Simulation summary

ZrPtSi2 [Pmn21]; GGA-PBE; lattice constant a 4.091 Å; lattice constant b 5.823 Å; lattice constant c 5.350 Å; density 8.925 g/cm³; mean distance to the nearest neighbour 2.594 Å; shortest distance between two atoms 2.526 Å
InS [No. 12], 2D sheet, 3-layer; PBEsol+D3; cleavage energy 0.7 J/m2
ordered Zr0.5Ti0.5GeSi [No. 5]; GGA-PBEsol; volume 16 Å³/atom
(1 0 0)-oriented Fe2Si2Y surface [No. 139], d_slab = 5.9 Å; GGA-PBE (remark: doubtful); work function 4.3 eV
MgZnSnO4 [Imma]; GGA-PBE; mean electron mass 0.21 m_e
(10-10)-oriented Cd3S2Se3TeZn3 surface [No. 157], d_slab = 12.6 Å; GGA-PBE; surface energy 0.2 J/m2
(11-20)-oriented CaIn2P2 surface [No. 194], d_slab = 8.0 Å; PW91; ionization energy 4.0 eV
(11-20)-oriented In3P2Sb surface [No. 156], d_slab = 8.7 Å; LDA; electron affinity 4.3 eV
NiSi2Ti [No. 123], V_Ti^{0}, 32-atom supercell; GGA-PBEsol; density of states within about 0.4 eV of the Fermi level 0.514 states/eV per atom
(11-20)-oriented AlCaInO4 surface [No. 160], d_slab = 6.8 Å; MACE-MPA-0 (machine-learned potential); surface energy 0.6 J/m2
(0 0 1)-oriented MoSi6W2 surface [No. 21], d_slab = 19.9 Å; GGA-PBE; work function 4.2 eV
ordered KCl0.6Br0.4 [No. 12]; r²SCAN; hole mass (harmonic mean over directions) 1.888 m_e